DFT results

With GGA-PBEsol, we obtain for lithium- and titanium-codoped wurtzite AlN, with 2.08% and 4.17% of cation sites occupied, respectively (cell and ions relaxed to zero stress, one Al45Ti2LiN48 SQS cell, single ferroelectric domain) (remark: not checked against measurements) a stiffness matrix element C11 of 359 GPa, a stiffness matrix element C12 of 135 GPa, a stiffness matrix element C13 of 110 GPa, a stiffness matrix element C33 of 319 GPa and a stiffness matrix element C44 of 106 GPa.
Calculations on the reaction TiCl4* + SiCl3* → TiCl3* + SiCl4* on Si-terminated C49-TiSi2(021) (axes a < c < b) with harmonic transition-state theory on rev-vdW-DF2 (remark: this method missed its lab check on barriers; the path may rise further; only an estimate, as no saddle converged; further bonds break past the saddle) yield a log₁₀(k_1/s⁻¹), forward step, per site with θ = 1 for each adsorbed reactant, T = 200 °C of 11.8, a log₁₀(k_1/s⁻¹), forward step, per site with θ = 1 for each adsorbed reactant, T = 300 °C of 11.9 and a log₁₀(k_1/s⁻¹), forward step, per site with θ = 1 for each adsorbed reactant, T = 400 °C of 11.9.
With scalar-relativistic r2SCAN, we obtain for the Rh–Hf pair (neutral atoms, isolated) (most stable electronic state found) an energy of the second-lowest electron configuration found relative to the lowest at r = 0.4 Å of 0.35 eV, an energy of the second-lowest electron configuration found relative to the lowest at r = 0.45 Å of 0.24 eV, an energy of the second-lowest electron configuration found relative to the lowest at r = 0.5 Å of 0.23 eV, an energy of the second-lowest electron configuration found relative to the lowest at r = 0.6 Å of 0.60 eV, an energy of the second-lowest electron configuration found relative to the lowest at r = 0.7 Å of 0.50 eV and an energy of the second-lowest electron configuration found relative to the lowest at r = 0.8 Å of 0.30 eV.
With r²SCAN, we obtain for an O atom (bonded to 2 Ga and 1 Zn at 1.84 to 2.02 Å) in underdense amorphous InGaZnO4 of density 5.24 g/cm³ (melt-quench model no. 7, without defects) (remark: such values missed their lab check; a learned potential made the glass) a ¹⁷O quadrupolar coupling constant C_Q of 5.33 MHz and a η_Q of 0.41.
Calculations on a surface O atom (bonded to 3 Ti, and to Ga of the adsorbate; level with the adsorbate-free surface's top heavy atom) beside intact adsorbed GaMe3 on fully oxygen-covered TiN(111), with the O adatoms extending the N sublattice and a third of them carrying H (1.08 nm⁻² coverage) with r2SCAN on r2SCAN+rVV10 geometries (remark: an idealized termination) yield a Bader charge on O in the ground state of -1.29 e and a Bader charge on core-ionised O, counting the hole's positive charge of -0.84 e.
Calculations on the bcc Mo Σ3(110) twist GB with Cl solute (taking the place of molybdenum atoms, 4.75 solute atoms per square nanometre) with LAK + Landauer transport (remark: the same calculation in r2SCAN missed its lab check on pure metals' clean boundaries; may not be converged) yield an additional specific resistance due to the solute of 0.413 fΩ m², an ASR (area-specific resistance) of 1.20 fΩ m², an average electron reflection coefficient of 57.3 % and a specific Landauer conductance (per unit area) of 0.4752 ×10¹⁵ S/m².
With scalar-relativistic r2SCAN, we obtain for the Co–La pair (neutral atoms, isolated) (most stable electronic state found) an energy of the second-lowest electron configuration found relative to the lowest at r = 0.3 Å of 0.20 eV, an energy of the second-lowest electron configuration found relative to the lowest at r = 0.45 Å of 0.85 eV, an energy of the second-lowest electron configuration found relative to the lowest at r = 0.5 Å of 0.61 eV, an energy of the second-lowest electron configuration found relative to the lowest at r = 0.6 Å of 0.54 eV, an energy of the second-lowest electron configuration found relative to the lowest at r = 0.7 Å of 0.04 eV and an energy of the second-lowest electron configuration found relative to the lowest at r = 0.8 Å of 0.30 eV.
Calculations on Hf3P2 in Pnma with optB88-vdW//rev-vdW-DF2 (remark: not checked against measurements) yield an enthalpy of formation (from solid Hf and black phosphorus) of -1.1 eV per atom.
Calculations on the Σ75 (7-51)[11-2] symmetric tilt grain boundary in fcc Al with r²SCAN (remark: this method missed its lab check) yield a grain boundary energy of 0.560 J/m² and a V_exc/A of 0.31 Å.
Calculations on V_O in TiN(001)/a-HfO2/TiN(001) with 5.2 additional O/nm² (in a-HfO2, 4.2 Å from the outermost atomic plane of the electrode at interface 1, coordinated by 4 Hf, 8.6×10¹³ cm⁻²) with HSE (remark: one site in one model; includes a wider rearrangement of the stack; only its sign was checked against measurements) yield a Δφ_bn (positive if EWF rises) of -0.52 eV.
Calculations on the reaction O-H* + GeCl4 → O-GeCl3* + HCl on amorphous SiO2 with 4.1 OH per nm² (1.45 nm² cell) with HSE06-D3(BJ)//r2SCAN+rVV10 (remark: not checked against measurements; one patch of a glass that a learned potential made; the slab has a lower form) yield a reaction energy from the separated reactants to the adsorbed products of -0.25 eV, a net reaction energy with reactants and products at infinite separation of 0.11 eV and an energy of desorption of the volatile product of 0.36 eV.
With B3LYP-D4/C-PCM with 12 explicit outer waters, we obtain for the [Hg(NH3)5]²⁺ complex in water (singlet, trigonal-bipyramidal structure) a mean mercury–ammonia bond length of 2.395 Å, a number of H-bonds donated by the solute to the outer waters of 7 and a number of HOH···solute hydrogen bonds from the outer waters of 0.00.